In₃CrMn₂O₉ [Cmcm, no. 63] by r2SCAN -> maximum local spin moment 4.000 μB
Cs₂LiGaH₄F₂ [C2/m, no. 12], [001] axis strained uniaxially by +1% by PBEsol -> calculated band gap 2.32 eV